With DD-PBE0, we obtain for the Cl-for-O substitution in amorphous Ga-Zn oxide with 1 Ga to every 2 Zn (O site, d(Ga–O) = 1.83, 1.85 Å and d(Zn–O) = 1.99 Å in the defect-free cell) (remark: a learned potential made the glass; not checked against measurements; one site in one model; includes a lasting rearrangement of the glass) a charge-state transition level (+1/-1) under the CBM of -0.26 eV.
With optB88-vdW//rev-vdW-DF2, we obtain for adsorbed Al(acac)(CH3)2 on rhodium (211) (acac: acetylacetonate) (remark: the same calculation in rev-vdW-DF2 missed its lab check on binding energies; some starts fell apart, so it may be short-lived) an adsorption free energy in the harmonic approximation at 200 °C and 10 Pa of -0.72 eV, an adsorption free energy in the harmonic approximation at 300 °C and 10 Pa of -0.41 eV and an adsorption free energy in the harmonic approximation at 400 °C and 10 Pa of -0.10 eV.
With rev-vdW-DF2, we obtain for the elementary step CH3CO* → CH2CO* + H* on CO-covered Ir(111) with 7.8 preadsorbed CO per nm² (1.03 nm² of surface per periodic cell) (remark: this method missed its lab check on clean surfaces' barriers; the layer rearranges into a higher form than its reference, and a lower one may exist) a forward activation barrier from the adsorbed reactant of 1.28 eV, an ETS − E(separately adsorbed products) of 0.66 eV and a change in transition-state energy from the clean surface, with both energies relative to the gas of 0.77 eV.
With ωB97X-D3(BJ), we obtain for gaseous MoSCl2 (name: dichlorosulfidomolybdenum) a distance between the molybdenum and sulfur atoms of 2.060 Å, a Mo(center)–Cl(ligand) distance of 2.252 Å, an angle between two Mo–Cl bonds of 123 degrees and an angle between the Mo–Cl and Mo–S bonds of 119 degrees.
Calculations on a wurtzite Al0.67Sc0.33N(0001) film sandwiched between two Pt(111) electrodes under short-circuit boundary conditions (8 cation planes thick, ordered alloy with zigzag chains of the rarer cation, fcc Pt strained to fit the film, abrupt single-domain model, with Al in place of all the outermost cations at its top interface, at the bottom electrode) with r2SCAN+rVV10 (remark: this method missed its lab check; includes any change in the interface's bonding) yield a switching-induced shift of the electron injection barrier (P away from minus toward the electrode) of -0.44 eV, a change in electron barrier height on polarisation reversal (away from the electrode minus towards it, rescaled to a thick film) of -0.44 eV and an effective screening length λ_eff of -0.018 Å.
With r2SCAN ΔSCF on HSE06 geometries, we obtain for a C atom (bonded to 1 C at 1.69 Å and 3 Si at 1.91 to 1.96 Å; bonded to the added C; 6.3 Å into the 4H-SiC from the interface at the Si face (0001) of 4H-SiC) at C on Si's site (charge 0; 5.8 Å into the 4H-SiC from the interface at the Si face (0001) of 4H-SiC) in a stack of nitrided SiO2/4H-SiC (polar faces) (remark: atoms' shifts narrowly missed their lab check; one small model of the interface) a ΔEB(C 1s) relative to the same atom in the defect-free system of 0.61 eV.
Calculations on a single Mo adatom on Cu(100) with Pd in a quarter of its top layer with PBEsol (remark: not checked against measurements; the added element's arrangement is assumed) yield a hopping diffusion barrier E_hop along the lowest-barrier direction of 0.628 eV and an adatom–substrate atom exchange barrier of 0.529 eV.
Calculations on gaseous RuO2F⁻ (singlet, anion of: fluorodioxoruthenium) with r2SCAN-D4//ωB97X-D3(BJ) yield a singlet–triplet electronic energy gap (ET − ES) of 0.05 eV.
With HSE06, we obtain for interstitial H in amorphous InGaZnO4 of low density (5.53 g/cm³) (remark: a learned potential made the glass; probably too shallow; leaves out levels buried in the valence band) a SD over sites of the filled KS level of H, q = -1 of 0.21 eV.
With ωB97M-V/SMD//B3LYP-D4, we obtain for the scission of the Si-N bond of Si(NHSiH3)2F-NHSiH3 (a Si3N4 model cluster) by H2F3⁻ in aqueous solution (with 3 extra explicit water molecules and 1 M etchant, via an associative route) (remark: this method missed its lab check; the change with temperature is unreliable; ωB97M-V's Si-N barriers are far below those from measured etch rates) a Δ‡G at 80 °C (greatest increase from the reactants or any preceding local minimum) of 55.0 kJ mol⁻¹ and a log10 k (Eyring, per bond, k in s⁻¹, 80 °C, 1 M etchant) of 4.7.
Calculations on a carbon dangling bond (three silicon neighbors) with added hydrogen near the interface between Al2O3 and the (0001) face of 4H-SiC (1.1 Å deep in 4H-SiC, interface 2, C-face (000-1) 4H-SiC/Al2O3) with HSE06 (remark: one site in one model) yield a net magnetic moment (spin only) in charge state 0 of 0.00 μB.
Calculations on a Si DB with two Si and one O nearest neighbours near the interface of Si(001)/SiO2/HfO2:La (0.4 Å into the Si from interface 4, the lower (001) face of Si against SiO2, total charge 0, reaction: Si• + H2 → Si-H + H) with r2SCAN+rVV10 + transition-state theory with a kT/h prefactor (remark: one path at one site in one model; the released atom ends up bonded, not free; the same calculation in HSE06 missed its lab check) yield a log10 kf (kf in s⁻¹, ZPE-corrected) at 125 °C of 1.2, a log10 kf (kf in s⁻¹, ZPE-corrected) at 400 °C of 6.2, a log10(k_reverse [s⁻¹]) at 125 °C, incl. ZPE of -3.8 and a log10(k_reverse [s⁻¹]) at 400 °C, incl. ZPE of 3.3.
Calculations on a free-standing HfO2 slab (parent phase: polar orthorhombic Pca21, orientation: (001), cation layers: 6) (polar axis along c, 4 H2O adsorbed on each surface and 1 H⁺ transferred from the positive to the negative surface per 26 Å² cell) with r2SCAN+rVV10 (remark: not checked against measurements) yield a surface stress fxx (x along the 5.01 Å cell edge, tensile > 0) of 0.21 N/m, a surface stress ⊥ 5.01 Å cell edge (+ tensile, − compressive) of -1.26 N/m and an absolute value of the shear surface stress τxy with x parallel to the 5.01 Å lattice vector of 0.27 N/m.
Calculations on RuO4 adsorbed on alpha-cristobalite SiO2(101) with 4.9 surface NH2 sites/nm² (cell footprint 1.63 nm²) with ωB97M-V//r2SCAN+rVV10 (remark: not checked against measurements; the slab has a lower form; the surface is metastable, as it has a lower form) yield a ΔE_ads for the molecularly adsorbed state (negative = stable) of -0.39 eV.
With r²SCAN, we obtain for WC-type molybdenum phosphide (remark: not checked against measurements) an AFS (sum of spin-up and spin-down) of 26.9 Å⁻², an average carrier speed at the Fermi level of 7.06 ×10⁵ m/s and a density of states at the Fermi level of 0.369 states/(eV atom).
Calculations on the reaction Si-N + NH3 → Si-NH2 + H-N of one molecule with one Si-N bond in amorphous SiBCN with 8% H (modelled as Si28B24N54C8H10) (at one 1.75 Å bond picked as typical, with the attacked Si bonded to 4 N, and the leaving N to 3 Si at angles of 99° and 125° to the bond) with transition-state theory on r2SCAN+rVV10 (remark: not checked against measurements; the glass is a bond-switching model; this glass's gap and easiest reactions may be those of defects; the attacked bond doesn't fully break; no tunnelling or back reaction) yield a common logarithm of the rate constant in s⁻¹ at T = 400 °C, given a molecule neighboring the bond of -24.7, a decadic logarithm of the rate in s⁻¹, normalised per bond, with the dissolved molecules in equilibrium with 1 bar of gas at 400 °C of -25.9, a common logarithm of the rate constant in s⁻¹ at T = 900 °C, given a molecule neighboring the bond of -9.9 and a decadic logarithm of the rate in s⁻¹, normalised per bond, with the dissolved molecules in equilibrium with 1 bar of gas at 900 °C of -12.7.
With detailed balance with unit sticking on RPBE//rev-vdW-DF2, we obtain for NH3 adsorbed on Si-terminated IrSi(011) (axes b < a < c) (remark: the same calculation in rev-vdW-DF2 missed its lab check on binding energies) a log10(k_des/s⁻¹) at 200 °C of 7.8, a log10(k_des/s⁻¹) at 300 °C of 9.1 and a log10(k_des/s⁻¹) at 400 °C of 10.0.
With transition-state theory on rev-vdW-DF2//r2SCAN+rVV10, we obtain for tetrakis(dimethylamido)hafnium adsorbed on a full inhibitor layer of (dimethylamino)trimethylsilane (bound by SiMe3(NMe2) + H* → SiC3H9* + C2H7N; 3.4 per nm²), less one molecule per cell, on a-TiO2 with a surface OH coverage of 4.1 per nm² (cell footprint 1.46 nm²) (remark: not checked against measurements; one patch of a glass that a learned potential made; with estimated vibrations) an Ea(molecular desorption, 250 °C) in the Arrhenius rate law of 0.69 eV, a log10 of the molecular desorption rate constant in s⁻¹ at 150 °C of 10.8 and a log10 of the molecular desorption rate constant in s⁻¹ at 250 °C of 12.4.
Calculations on SiH2I2 on clean Mo(110) (coverage 0.89 per nm², reacted: split into Si (on Mo), 2 × H (on Mo) and 2 × I (on Mo), 2 Si-H and 2 I-Si bonds opened) with r2SCAN+rVV10 (remark: this method missed its lab check) yield an adsorption energy of the reacted state relative to the gas-phase molecule (negative if exothermic) of -7.30 eV.
Calculations on the reaction Ga (adatom) + Al (top layer) → Ga (top layer) + Al (adatom) (an adatom's exchange into the top layer) on AlAs(110) surface without adsorbates (cell cross-section 1.36 nm² parallel to the surface) with transition-state theory on HSE06-D3(BJ)//r2SCAN+rVV10 (remark: not checked against measurements) yield a log₁₀ of the first-order rate constant for barrier crossing at 400 °C, in s⁻¹ of 1.5, a log₁₀ of the first-order rate constant for barrier crossing at 550 °C, in s⁻¹ of 3.6 and a log₁₀ of the first-order rate constant for barrier crossing at 700 °C, in s⁻¹ of 5.0.
Calculations on regular Al-O bonding site near the all-amorphous interface of HfO2 on Al2O3 (1.3 Å into the amorphous Al2O3 from interface 1, total charge 0, reaction: Al-O + H2 → Al-H + H-O) with HSE06 (remark: one path at one site in one model; the bonds that change differ from those named; not checked against measurements) yield a formation energy of the initial state from the neutral site and gas-phase H2 of 0.89 eV, a saddle-point energy relative to the neutral site and H2 at infinite separation of 2.15 eV and a final-state energy relative to the isolated neutral site and gas-phase H2 of 1.71 eV.
Calculations on the point defect Fe_Si in beta-silicon nitride (charge -2, spin 2, about Cs symmetry, nucleus: N with 2 Si at 1.66 Å and 1 Fe at 1.97 Å, 1.97 Å from the atom with the most spin) with HSE06 (remark: the sign means little, as η is near 1) yield a ¹⁴N nuclear quadrupole coupling constant of -1.50 MHz and an asymmetry parameter η of 0.96.
Calculations on w-Al0.75Sc0.25N:Y with Y at 8.33% of cation sites ((0001) film, -3% epitaxial strain, one Al32Sc12Y4N48 SQS supercell, single-domain state) with r²SCAN (remark: not checked against measurements) yield an elastic stiffness constant C11 of 316 GPa, an elastic stiffness constant C12 of 171 GPa, an elastic stiffness constant C13 of 131 GPa, an elastic stiffness constant C33 of 283 GPa and an elastic stiffness constant C44 of 73 GPa.
With r2SCAN+rVV10, we obtain for Pca2₁ HfO2 with 3.12% Pb on cation sites, compensated by vacancies on 1.56% of O sites (zero stress, one Hf31PbO63 SQS supercell, coherent switching path through the t-phase) (remark: this method missed its lab check; the tetragonal structure is no minimum here, so the path may pass by others; real films switch at far lower fields) a homogeneous-switching coercive field from the path's steepest slope, forward of 16.8 MV/cm and an ideal coercive field from the steepest point of the switching energy profile, backward of 11.2 MV/cm.
With HSE06, we obtain for near-interfacial nitrogen vacancy in the Al2O3/GaN(0001) system (depth 0.9 Å in GaN, interface 2 = N-polar (000-1) GaN meeting Al2O3, 1 Al + 3 Ga nearest neighbours) (remark: one site in one model; one charge is only metastable; this method missed its lab check) a thermodynamic charge-state transition energy (+1/0) from the valence band top of GaN of 3.43 eV, a thermodynamic transition level (+1/0), energy below the conduction band edge of GaN of -0.22 eV, a (+1/0) charge transition level above the a-Al2O3 VBM of 4.88 eV, a CTL (+1/0) depth below the a-Al2O3 CBM of 0.56 eV, a thermodynamic charge-state transition energy (0/-1) from the valence band top of GaN of 3.86 eV and a thermodynamic transition level (0/-1), energy below the conduction band edge of GaN of -0.65 eV.
With PBEsol + transition-state theory with r2SCAN vibrations, we obtain for the Sc adatom on Al-terminated L12 Al3Sc(210) (bulk-terminated, minimum-surface-energy termination) (remark: the same calculation in r2SCAN missed its lab check on pure metals' adatoms; uses lower magnetic states in which it wasn't relaxed; this ideal face wouldn't be stable in equilibrium) a base-10 logarithm of the defect diffusion coefficient (cm²/s) parallel to [001] at 300 °C of -9.0.
Calculations on gas-phase NH2⁺ formation via e⁻ + Si(NH2)3 → Si(NH2)2 + NH2⁺ + 2e⁻ with ωB97M-V//ωB97X-D3(BJ) (remark: not checked against measurements) yield a thermochemical threshold Eth(0 K) of 13.38 eV.
Calculations on rutile TiO2 with 1 Y_Ti and 1 H_i per 8-f.u. cell (lowest-energy configuration in the search, zero-stress geometry, symmetry P1, a ≤ b along the parent rutile axes) with PBEsol on r2SCAN+rVV10 geometries (remark: not checked against measurements) yield a mean O Born charge Z* parallel to a of -2.77 e, a mean Born effective charge Z*bb of O of -2.81 e, a mean Z*cc(O) of -3.26 e, a mean H Born charge Z* parallel to a of 0.85 e, a mean Born effective charge Z*bb of H of 0.45 e and a mean Z*cc(H) of 0.35 e.
With PBEsol ΔSCF on HSE06 geometries, we obtain for an N atom (bonded to 3 Si at 1.70 to 1.71 Å; 2.3 Å into the amorphous Si3N4 from the interface) in a stack of SiO2 on Si3N4 (remark: atoms' shifts narrowly missed their lab check; one small model of the interface) a N 1s chemical shift from the average binding energy in the bulk-like region of the amorphous Si3N4 of 0.12 eV, an initial-state (IS) term of the N 1s core-level shift (CLS) with the mean line inside the amorphous Si3N4 taken as zero of -0.15 eV and a final-state screening component of the N 1s XPS shift from the mean line in the bulk-like region of the amorphous Si3N4 of 0.27 eV.
Calculations on a single boron atom on a perfect, unsupported monolayer of hexagonal BN (at the transition state for permeation) with HSE06-D3(BJ) on r2SCAN+rVV10 geometries (remark: bonds of the sheet break open; changing places with one of the sheet's atoms may be far easier) yield a total magnetization of 1 μB and a calculated zone-center energy gap in a periodic sheet of 72 atoms of 1.68 eV.
Calculations on gaseous HfO (name: hafnium monoxide) with binary-encounter-Bethe (BEB) theory on Hartree-Fock orbitals with an ωB97M-V threshold (remark: not checked against measurements; Hartree-Fock's electronic state may differ from DFT's) yield a maximum of the total ionization cross section σ_ion(E) for electron collisions of 6.50 Å² and an electron energy at the ionization cross section maximum of 62 eV.
Calculations on C6H6 adsorbed on the Al-terminated (110) surface of γ-TiAl with detailed balance with unit sticking on r2SCAN+rVV10//rev-vdW-DF2 (remark: the same calculation in rev-vdW-DF2 missed its lab check on binding energies; the slab's lower magnetic state isn't used) yield a log10(k_des/s⁻¹) at 200 °C of 10.3, a log10(k_des/s⁻¹) at 300 °C of 11.0 and a log10(k_des/s⁻¹) at 400 °C of 11.5.